First-principles data

- La3O (P6_3/mcm, #193): r2SCAN, with faces that a learned potential relaxed and DFT didn't formation energy of a 5 nm nanoparticle from MLIP-relaxed slabs (no DFT relaxation) -1.231 eV atom⁻¹